crystal	symmetry	case	functional	result	measured
LiInSi₂O₆ pyroxene	-	zinc replacing indium (Zn_{In}), 1 in 4	r²SCAN	unit-cell edge length a 9.766 Å; b 9.029 Å; c-axis lattice parameter 5.368 Å; average bond length at the dopant site (6 nearest neighbors) 2.089 Å; relative change in volume per atom -1.417 %	-
Ba1 Cu2 Ga5	Immm	-	r²SCAN	unit-cell edge length a 4.165 Å; b 7.118 Å; c-axis lattice parameter 10.10 Å	-
hexagonal LaBr3	P63/m	-	r²SCAN	unit-cell edge length a 8.073 Å; c-axis lattice parameter 4.513 Å	a = 7.97, c = 4.51 Å (Y(OH)3 type)
Au7 In2 Sb2 Zn1	Fmmm	nickel replacing gold (Ni_{Au}) (6-fold site), 1 in 14	r²SCAN	unit-cell edge length a 5.587 Å; b 5.588 Å; c-axis lattice parameter 33.08 Å; average bond length at the dopant site (6 nearest neighbors) 2.698 Å; relative change in volume per atom -1.954 %	-
P2 W1	Cmc2₁	rhodium replacing tungsten (Rh_{W}), 1 in 12	r²SCAN	unit-cell edge length a 3.186 Å; b 11.18 Å; c-axis lattice parameter 4.988 Å; average bond length at the dopant site (7 nearest neighbors) 2.526 Å; relative change in volume per atom 0.117 %	-
Cu1 In3 Sr1	I4mm	zinc replacing copper (Zn_{Cu}), 1 in 5	PBEsol	unit-cell edge length a 4.520 Å; c-axis lattice parameter 11.92 Å; average bond length at the dopant site (5 nearest neighbors) 2.723 Å; relative change in volume per atom 0.720 %	-
Ag1 Au6 Sn8	R3̄	indium replacing tin (In_{Sn}) (6-fold site), 1 in 16	r²SCAN	unit-cell edge length a 8.073 Å; c-axis lattice parameter 19.07 Å; average bond length at the dopant site (6 nearest neighbors) 2.985 Å; relative change in volume per atom -0.474 %	-
ordered AlP₀.₂₅As₀.₂₅Sb₀.₅	Amm2	selenium replacing phosphorus (Se_{P}), 1 in 4	r²SCAN	unit-cell edge length a 4.200 Å; b 8.320 Å; c-axis lattice parameter 11.71 Å; average bond length at the dopant site (4 nearest neighbors) 2.597 Å; relative change in volume per atom 0.920 %	-
fluorite-type PtSn₂	-	germanium replacing platinum (Ge_{Pt}), 1 in 8	r²SCAN	unit-cell edge length a 6.530 Å; average bond length at the dopant site (8 nearest neighbors) 2.911 Å; relative change in volume per atom 2.272 %	-
Co1 Ni3 Ru2	P3m1	-	PBEsol	unit-cell edge length a 2.592 Å; c-axis lattice parameter 11.99 Å; volumetric mass density 10.40 g/cm^3; average nearest-neighbor distance ⟨d_NN⟩ 2.470 Å; shortest interatomic contact 2.428 Å	-
Y6IrO12	R-3	Dy substituting for Y, 1 in 12	PBEsol	unit-cell edge length a 9.700 Å; c-axis lattice parameter 9.244 Å; average bond length at the dopant site (7 nearest neighbors) 2.294 Å; relative change in volume per atom -0.402 %	-
Ir3 Ni1 Pt2	P1̄	-	r²SCAN	unit-cell edge length a 2.725 Å; b 5.402 Å; c-axis lattice parameter 6.034 Å; volumetric mass density 20.24 g/cm^3; average nearest-neighbor distance ⟨d_NN⟩ 2.660 Å; average distance between Ni and its 12 nearest neighbours 2.685 Å	-
4H-ZnS	P6₃mc	iodine replacing sulfur (I_{S}) (site 2 of 2), 1 in 16	r²SCAN	unit-cell edge length a 3.842 Å; c-axis lattice parameter 12.65 Å	-
La2Ir3CuAl4	C222	Ga substituting for Al (site 2 of 3), 1 in 12	PBEsol	unit-cell edge length a 5.718 Å; b 6.254 Å; c-axis lattice parameter 10.32 Å; average bond length at the dopant site (4 nearest neighbors) 2.546 Å; relative change in volume per atom -0.067 %	-
Si3 Ta5	Fmmm	cadmium replacing silicon (Cd_{Si}) (10-fold site), 1 in 12	r²SCAN	unit-cell edge length a 9.286 Å; b 9.287 Å; c-axis lattice parameter 11.89 Å; average bond length at the dopant site (10 nearest neighbors) 2.844 Å; relative change in volume per atom 1.448 %	-
Ca2 Cu1 Ge2	C2/m	tantalum replacing calcium (Ta_{Ca}) (11-fold site), 1 in 12	r²SCAN	unit-cell edge length a 10.44 Å; b 4.316 Å; c-axis lattice parameter 10.43 Å; average bond length at the dopant site (11 nearest neighbors) 2.942 Å; relative change in volume per atom -2.804 %	-
Sc3IrGa2Al3	-	(10-10) film, about 12 Å thick (on the ordered crystal's own axes)	PBEsol	unit-cell edge length a 4.090 Å; b 6.625 Å; average nearest-neighbor distance ⟨d_NN⟩ 2.628 Å; vertical distance between the top and bottom atoms 10.24 Å	-
HfP2S6	Fdd2	Ge substituting for P, 1 in 8	r²SCAN	unit-cell edge length a 8.002 Å; b 11.56 Å; c-axis lattice parameter 21.79 Å; average bond length at the dopant site (4 nearest neighbors) 2.243 Å; relative change in volume per atom 0.975 %	-
Si1 Ta2	Pnma	-	r²SCAN	unit-cell edge length a 6.730 Å; b 3.487 Å; c-axis lattice parameter 8.299 Å	-
B2 Ga1 P3	P3m1	magnesium replacing gallium (Mg_{Ga}) (site 1 of 2), 1 in 8	r²SCAN	unit-cell edge length a 3.385 Å; c-axis lattice parameter 17.27 Å; average bond length at the dopant site (4 nearest neighbors) 2.376 Å; relative change in volume per atom -0.315 %	-
C2 Na1 O2	P2₁/c	nitrogen replacing oxygen (N_{O}) (4-fold site), 6.25% N	HSE06	unit-cell edge length a 3.526 Å; b 6.954 Å; c-axis lattice parameter 10.42 Å; average nearest-neighbor distance at the doped site 1.240 Å; relative change in volume per atom 1.473 %	-
Pd2AgTe4	I41/amd	Cl substituting for Te, 1 in 16	r²SCAN	unit-cell edge length a 8.107 Å; c-axis lattice parameter 11.39 Å; average bond length at the dopant site (4 nearest neighbors) 2.791 Å; relative change in volume per atom -0.749 %	-
Al1 Mn1	P4/mmm	bismuth replacing manganese (Bi_{Mn}), 12.5% Bi	PBEsol	unit-cell edge length a 2.724 Å; c-axis lattice parameter 3.751 Å; average bond length at the dopant site (12 nearest neighbors) 2.814 Å; relative change in volume per atom 9.300 %	-
Nb1 Te5	Cmcm	-	r2SCAN+D3(BJ)	unit-cell edge length a 3.806 Å; b 14.43 Å; c-axis lattice parameter 13.89 Å	-
Ag2 F6 Pt1	R3̄	-	r²SCAN	unit-cell edge length a 6.078 Å; c-axis lattice parameter 11.87 Å	-
C3 Sc4	I4̄3d	tungsten replacing scandium (W_{Sc}), 1 in 16	r²SCAN	unit-cell edge length a 7.176 Å; average bond length at the dopant site (3 nearest neighbors) 2.109 Å; relative change in volume per atom -1.783 %	-
Mg1 Ni9 Y2	C2/m	hafnium replacing yttrium (Hf_{Y}), 1 in 6	PBEsol	unit-cell edge length a 8.371 Å; b 4.833 Å; c-axis lattice parameter 8.398 Å; average bond length at the dopant site (16 nearest neighbors) 2.899 Å; relative change in volume per atom -0.977 %	-
Ca1 Ir2 Zn4	I4/mmm	-	r²SCAN	unit-cell edge length a 6.339 Å; c-axis lattice parameter 5.439 Å; volumetric mass density 10.42 g/cm^3; average nearest-neighbor distance ⟨d_NN⟩ 2.564 Å; shortest interatomic contact 2.469 Å	-
Ba1 Mg2 Sb2	C2/c	-	PBEsol	unit-cell edge length a 11.40 Å; b 8.371 Å; c-axis lattice parameter 8.077 Å	-
Hf5Co4Pd	P4/mmm	-	r²SCAN	unit-cell edge length a 3.179 Å; c-axis lattice parameter 16.21 Å	-
ordered Cd₀.₁₂₅Zn₀.₈₇₅Se₀.₁₂₅Te₀.₈₇₅	P1	iodine replacing tellurium (I_{Te}) (site 2 of 7), 1 in 14	r²SCAN	unit-cell edge length a 4.365 Å; b 8.338 Å; c-axis lattice parameter 13.46 Å; average bond length at the dopant site (4 nearest neighbors) 2.914 Å; relative change in volume per atom 1.591 %	-
Al1 Fe3 V2	-	(101) film, about 11 Å thick ({310} on the underlying cubic axes)	PBEsol	unit-cell edge length a 2.834 Å; b 8.937 Å; average nearest-neighbor distance ⟨d_NN⟩ 2.349 Å; vertical distance between the top and bottom atoms 9.693 Å	-